{"compound": "gas-phase dissociative ionization e⁻ + Si(NsBu2) → Si⁺ + NsBu2 + 2 e⁻", "method": "r²SCAN-D4//ωB97X-D3(BJ)", "remark": "not checked against measurements", "thermochemical threshold energy at 0 K [eV]": 11.94}
{"compound": "I atom elimination from AlClI upon gas-phase electron capture to leave the AlCl⁻ anion", "method": "CCSD(T)//ωB97X-D3(BJ)", "remark": "not checked against measurements", "thermochemical threshold energy at 0 K [eV]": 1.34}
{"compound": "gas-phase dissociative ionization e⁻ + ZnCl(OEt) → Zn(OEt) + Cl⁺ + 2 e⁻", "method": "r²SCAN-D4//ωB97X-D3(BJ)", "remark": "not checked against measurements", "thermochemical threshold energy at 0 K [eV]": 17.47}
{"compound": "gas-phase dissociative ionization e⁻ + GaMe(SiMe3) → Ga(SiMe3)⁺ + CH3 + 2 e⁻", "method": "PBE0-D3(BJ)//ωB97X-D3(BJ)", "remark": "not checked against measurements", "thermochemical threshold energy at 0 K [eV]": 8.22}
{"compound": "gas-phase ion-pair formation e⁻ + Ru(EtCp) → Ru⁺ + EtCp⁻ + e⁻", "method": "r²SCAN-D4//ωB97X-D3(BJ)", "remark": "not checked against measurements; an atom's spin-orbit lowering may be too small", "thermochemical threshold energy at 0 K [eV]": 9.03}
{"compound": "the gas-phase dissociative electron attachment e⁻ + CClI2 → CI2 + Cl⁻", "method": "B2GP-PLYP-D3(BJ)//ωB97X-D3(BJ)", "remark": "not checked against measurements", "thermochemical threshold energy at 0 K [eV]": -0.40}
{"compound": "gas-phase dissociative ionization e⁻ + WCl5(NCMe) → WCl5⁺ + MeCN + 2 e⁻", "system": "NCMe: acetonitrile", "method": "B2GP-PLYP-D3(BJ)//ωB97X-D3(BJ)", "remark": "not checked against measurements", "thermochemical threshold energy at 0 K [eV]": 9.32}
{"compound": "gas-phase DEA pathway of Mg(SiH3)Cl with MgCl⁻ as the ionic fragment and SiH3 as the neutral fragment", "method": "CCSD(T)//ωB97X-D3(BJ)", "remark": "not checked against measurements", "thermochemical threshold energy at 0 K [eV]": 0.97}
{"compound": "gas-phase reaction e + WSCl → WCl + S⁺ + 2e", "method": "r²SCAN-D4//ωB97X-D3(BJ)", "remark": "not checked against measurements", "thermochemical threshold energy at 0 K [eV]": 16.03}
{"compound": "gas-phase DEA pathway of Ni(CO)(N2) with Ni(CO)⁻ as the ionic fragment and N2 as the neutral fragment", "method": "PBE0-D3(BJ)//ωB97X-D3(BJ)", "remark": "not checked against measurements", "thermochemical threshold energy at 0 K [eV]": 0.60}
{"compound": "the gas-phase ion-pair formation e⁻ + Mo(NH2)3 → Mo(NH2)2⁺ + NH2⁻ + e⁻", "method": "B2GP-PLYP-D3(BJ)//ωB97X-D3(BJ)", "remark": "not checked against measurements", "thermochemical threshold energy at 0 K [eV]": 9.76}
{"compound": "electron-attachment-induced dissociation of gaseous AgO into O⁻ and a neutral silver atom", "method": "PBE0-D3(BJ)//ωB97X-D3(BJ)", "remark": "not checked against measurements", "thermochemical threshold energy at 0 K [eV]": 0.55}
{"compound": "the gas-phase dissociative ionization e⁻ + GeCl4(PMe3) → GeCl3(PMe3) + Cl⁺ + 2 e⁻", "method": "r²SCAN-D4//ωB97X-D3(BJ)", "remark": "not checked against measurements", "thermochemical threshold energy at 0 K [eV]": 16.15}
{"compound": "dissociative electron attachment to gas-phase TaCl4(NSi2H6) yielding rearranged TaCl3(NSi2H6)⁻ and Cl", "method": "ωB97M-V//ωB97X-D3(BJ)", "remark": "not checked against measurements", "thermochemical threshold energy at 0 K [eV]": 1.81}
{"compound": "gas-phase reaction e + C2H5F → CH3CHF + H⁺ + 2e", "system": "parent molecule: fluoroethane", "method": "r²SCAN-D4//ωB97X-D3(BJ)", "thermochemical threshold energy at 0 K [eV]": 17.55}
{"compound": "the gas-phase ion-pair formation e⁻ + AlH(OtBu) → AlH⁻ + OtBu⁺ (rearranged) + e⁻", "method": "r²SCAN-D4//ωB97X-D3(BJ)", "remark": "not checked against measurements", "thermochemical threshold energy at 0 K [eV]": 9.17}
{"compound": "gas-phase ion-pair formation e⁻ + SiBr(OMe)3 → Si(OMe)3⁺ + Br⁻ + e⁻", "method": "B2GP-PLYP-D3(BJ)//ωB97X-D3(BJ)", "remark": "not checked against measurements", "thermochemical threshold energy at 0 K [eV]": 7.13}
{"compound": "gas-phase dissociative electron attachment e⁻ + Mo(NtBu)2(NMe2)2 → Mo(NtBu)(NMe2)2 + NtBu⁻", "method": "ωB97M-V//ωB97X-D3(BJ)", "remark": "not checked against measurements; a ground state's spin is unsure", "thermochemical threshold energy at 0 K [eV]": 4.41}
{"compound": "gas-phase reaction e + FeCl(CO)2 → Fe(CO)2 + Cl⁺ + 2e", "method": "r²SCAN-D4//ωB97X-D3(BJ)", "remark": "not checked against measurements; the double hybrid and the other functionals disagree; a ground state's spin is unsure", "thermochemical threshold energy at 0 K [eV]": 17.40}
{"compound": "the gas-phase dissociative ionization e⁻ + SiCl(OMe)2 → SiCl(OMe) + OCH3⁺ (rearranged) + 2 e⁻", "method": "r²SCAN-D4//ωB97X-D3(BJ)", "remark": "not checked against measurements", "thermochemical threshold energy at 0 K [eV]": 10.38}
{"compound": "gas-phase dissociative electron attachment e⁻ + SiMe3(nBu) → SiMe3 + nBu⁻", "method": "PBE0-D3(BJ)//ωB97X-D3(BJ)", "remark": "not checked against measurements", "thermochemical threshold energy at 0 K [eV]": 3.79}
{"compound": "gas-phase ion-pair dissociation e⁻ + ZrF4(CO) → ZrF3(CO)⁺ + F⁻ + e⁻", "method": "ωB97M-V//ωB97X-D3(BJ)", "remark": "not checked against measurements", "thermochemical threshold energy at 0 K [eV]": 10.30}
{"compound": "the gas-phase ion-pair formation e⁻ + SeCl(NEtMe) → SeCl⁻ + NEtMe⁺ (rearranged) + e⁻", "method": "B2GP-PLYP-D3(BJ)//ωB97X-D3(BJ)", "remark": "not checked against measurements", "thermochemical threshold energy at 0 K [eV]": 5.14}
{"compound": "gas-phase ion-pair formation e⁻ + TiF4(OMe2) → TiF3(OMe2)⁺ + F⁻ + e⁻", "method": "r²SCAN-D4//ωB97X-D3(BJ)", "remark": "not checked against measurements", "thermochemical threshold energy at 0 K [eV]": 9.13}